Calculated properties

compound & symmetry & system & method & result \\
\hline
ZrNb2VN4 & Pmm2 & - & r2SCAN+SOC & density of states within about 0.4 eV of the Fermi level 0.391 states/eV per atom \\
hexagonal Ti4CrAlN2 & P-6m2 & - & PET-OMat-S (machine-learned potential) & volume 12.9 Å³/atom \\
Cs2MnBr6 & - & (111) film, about 12 Å thick (on the ordered crystal's own axes), with Rb for the outermost Cs & HSE06 & magnetic moment 0.33 μB/atom \\
rhombohedral RhMn3Te8 & R-3m & - & rVV10 & lowest optical phonon at the zone centre (negative if imaginary) 50.85 cm⁻¹ \\